First-principles data

1. Si(OEt)4 adsorbed on GaN(0001), with NH2 on three in four of the top Ga atoms and NH3 on the rest, coverage 0.95 per nm², intact: ωB97M-V//r²SCAN+rVV10 (remark: not checked against measurements; the slab has an unscreened polarization field) ΔE_ads (negative means binding) -0.96 eV
2. IrF5 on Ir(100): rev-vdW-DF2 (remark: this method missed its lab check) binding energy to the surface (negative if bound) -4.16 eV, energy of formation from Ir(s), HF(g) and H2(g) 2.17 eV
3. adsorbed Br atom on the Al-terminated (110) surface of Al3Ta carrying 6.5 preadsorbed Al per nm², simulation cell of 1.4 nm² in the surface plane: r²SCAN+rVV10//rev-vdW-DF2 (remark: the same calculation in rev-vdW-DF2 missed its lab check on clean surfaces) binding energy to the surface (negative if bound) -3.30 eV, change in adsorption energy relative to the clean surface (positive = weaker binding) 0.16 eV
4. CH3 adsorbed on Mo(321) precovered with 10.8 F per nm², 1.11 nm² cell: rev-vdW-DF2 (remark: this method missed its lab check on clean surfaces) binding energy to the surface (negative if bound) -1.86 eV, change in adsorption energy relative to the clean surface (positive = weaker binding) 0.96 eV
5. AlCl2I on Al-terminated ZrAl3(110) with the ZrAl₃-type (D0₂₃) structure: r²SCAN+rVV10//rev-vdW-DF2 (remark: the same calculation in rev-vdW-DF2 missed its lab check) binding energy to the surface (negative if bound) -2.46 eV, formation energy relative to Al(s), HCl(g), HI(g) and H2(g) -5.48 eV
6. CH4 adsorbed on bare tetragonal W2N(001), of the β-Mo2N type, coverage 0.68 per nm², intact: vdW-DF2 (remark: the same calculation in r2SCAN+rVV10 missed its lab check; the surface is metastable, as it has a lower form) ΔE_ads (negative means binding) -0.14 eV
7. Mo((CH3)3CN)2(N(CH3)2)2 adsorbed on Si-terminated tetragonal MoSi2(112) precovered with 1.8 (CH3)3CN per nm², 1.65 nm² cell: rev-vdW-DF2 (remark: this method missed its lab check on clean surfaces; the surface itself rearranges) binding energy to the surface (negative if bound) -1.49 eV, change in adsorption energy relative to the clean surface (positive = weaker binding) 1.59 eV
8. pyridine adsorbed on AlN(10-10), with one OH on each top Al and one H on each top N, coverage 1.08 per nm², intact: r²SCAN+rVV10 (remark: not checked against measurements; the surface is metastable, as it has a lower form) ΔE_ads (negative means binding) -0.60 eV
9. adsorbed O2 on Rh(211) with preadsorbed O at 7.5 atoms/nm², simulation cell of 1.07 nm² in the surface plane: optB88-vdW//rev-vdW-DF2 (remark: the same calculation in rev-vdW-DF2 missed its lab check on clean surfaces; an adsorbed state may be short-lived) binding energy to the surface (negative if bound) -1.25 eV
10. hexafluorobutadiene adsorbed on Si(111), with one Cl on each top Si atom, associative (non-dissociative) adsorption at 0.87 nm⁻²: ωB97M-V//r²SCAN+rVV10 (remark: not checked against measurements) ΔE_ads (negative means binding) -0.33 eV
11. MoO2Cl2 on the clean SrO-terminated tetragonal SrTiO3(001) surface, associative (non-dissociative) adsorption at 0.83 nm⁻²: r²SCAN+rVV10 (remark: not checked against measurements; the real surface's reconstruction is left out) ΔE_ads (negative means binding) -3.87 eV
12. Ni(EtCp)2 adsorbed on Al-terminated NiAl(100): rev-vdW-DF2 (remark: this method missed its lab check) binding energy to the surface (negative if bound) -2.34 eV, energy of formation from Ni(s), CH4(g) and H2(g) 12.78 eV
13. Si2Cl6 adsorbed on Si-terminated NbSi2(10-12) precovered with 3.3 N(CH3)2 per nm², 1.53 nm² cell: RPBE//rev-vdW-DF2 (remark: the same calculation in rev-vdW-DF2 missed its lab check on clean surfaces; an adsorbed state may be short-lived) binding energy to the surface (negative if bound) 0.39 eV, change in adsorption energy relative to the clean surface (positive = weaker binding) -0.04 eV
14. adsorbed CO on a bare β-Si3N4 (10-10) surface, associative (non-dissociative) adsorption at 0.76 nm⁻²: RPBE-D3//r²SCAN+rVV10 (remark: not checked against measurements; a bond of the surface opens) ΔE_ads (negative means binding) -1.28 eV
15. MoO2Cl2 adsorbed on single-layer MoSe2 without a substrate, associative (non-dissociative) adsorption at 0.66 nm⁻²: ωB97M-V//r²SCAN+rVV10 (remark: not checked against measurements) ΔE_ads (negative means binding) -0.50 eV
16. Mo(CO)6 on clean monoclinic HfO2(001), associative (non-dissociative) adsorption at 0.95 nm⁻²: HSE06-D3//r²SCAN+rVV10 (remark: not checked against measurements; the surface is metastable, as it has a lower form; a bond of the surface opens) ΔE_ads (negative means binding) -2.53 eV
17. Al(CH3)3 on the Al-terminated CuAl2(001) slab (θ phase, initial I adatom density 6.8 per nm²), simulation cell of 1.46 nm² in the surface plane: optB88-vdW//rev-vdW-DF2 (remark: the same calculation in rev-vdW-DF2 missed its lab check on clean surfaces; the surface itself rearranges) binding energy to the surface (negative if bound) -0.62 eV
18. SiH2Cl2 on clean InAs(110), associative (non-dissociative) adsorption at 0.64 nm⁻²: HSE06-D3//r²SCAN+rVV10 (remark: the same calculation in r2SCAN+rVV10 missed its lab check; at best metastable, as a reacted form is lower in r2SCAN+rVV10) ΔE_ads (negative means binding) -0.69 eV
19. HNMe2 adsorbed on hydroxylated α-Al2O3(0001), with 5.1 terminal OH and 5.1 bridging OH per nm², coverage 0.73 per nm², intact: r²SCAN+rVV10 (remark: not checked against measurements; at best metastable, as a reacted form is lower in r2SCAN+rVV10; a bond of the surface opens) ΔE_ads (negative means binding) -1.39 eV
20. Al(CH3)2Cl* on Al-terminated RuAl(100) precovered by CH3* at 6.5 nm⁻², simulation cell of 1.07 nm² in the surface plane: r²SCAN+rVV10//rev-vdW-DF2 (remark: the same calculation in rev-vdW-DF2 missed its lab check on clean surfaces; an adsorbed state may be short-lived) binding energy to the surface (negative if bound) -0.57 eV
21. HBr on pristine WC(0001) with an outermost W layer, associative (non-dissociative) adsorption at 1.14 nm⁻²: r²SCAN+rVV10 (remark: this method missed its lab check; at best metastable, as a reacted form is lower in r2SCAN+rVV10) ΔE_ads (negative means binding) -0.50 eV
22. SiI3OCH3 on Si-terminated ZrSi2(021) (cell axes c < a < b): rev-vdW-DF2 (remark: this method missed its lab check) binding energy to the surface (negative if bound) -0.87 eV, E_f vs. CH4(g), H2O(g), SiH4(g), HI(g) and H2(g) -2.63 eV
23. AsH3 on clean InP(110), associative (non-dissociative) adsorption at 0.68 nm⁻²: ωB97M-V//r²SCAN+rVV10 (remark: the same calculation in r2SCAN+rVV10 missed its lab check) ΔE_ads (negative means binding) -0.67 eV
24. NH2 adsorbed on bare Ru(10-10), coverage 1.09 per nm², intact: RPBE (remark: the same calculation in r2SCAN+rVV10 missed its lab check) ΔE_ads (negative means binding) -3.06 eV